Computed values

Calculations on a neutral O vacancy (site 5 of 7) in ScGaGeSiO7 (P1) (33-atom cell) with DFT (r2SCAN) yield a mean outward shift of the defect site's first shell of neighbours of -0.372 Å and a largest shift of a host atom of 0.615 Å.

With DFT (LDA), we obtain for a free-standing 2D crystal of ReS4W (Cm) (1-layer) a work function of 4.61 eV.